RPBE//rev-vdW-DF2 predicts that Rh(EtCp)(CO) adsorbed on Rh(111) (remark: the same calculation in rev-vdW-DF2 missed its lab check) has a formation energy (against Rh(s), CH4(g), H2O(g) and H2(g)) of 9.06 eV.
DFT-r2SCAN predicts that one absorbed water molecule (undissociated or split into a hydroxyl pair) in an amorphous oxide with cation ratio In:Ga:Zn = 3:1:1 (at a site beside a void where it rests at charge 0 as two hydroxyls, with O bonded to Zn at 2.04 Å, Zn at 2.08 Å, Zn at 2.12 Å, and O bonded to Ga at 2.10 Å, In at 2.12 Å, Zn at 2.12 Å, Fermi level at the conduction band minimum, against water vapour) (remark: a learned potential made the glass; not checked against measurements, and a related check on crystals missed; without dispersion; one site in one model) has a formation energy (charge 0) of -1.08 eV.